When the reaction N2H4(g) → N2H3* + H* (dissociative adsorption; N2H3 goes to the Ga rest atom and H to the Ga adatom) at an adatom and the nearest rest atom (bare Ga and bare Ga) on 2×2 Ga adatom structure of clean GaN(0001) (1.05 nm² simulation cell) is calculated with r2SCAN+rVV10, the N-Ga bond length of the newly formed bond in the product is 1.87 angstrom and the H-Ga bond length of the newly formed bond in the product is 1.83 angstrom.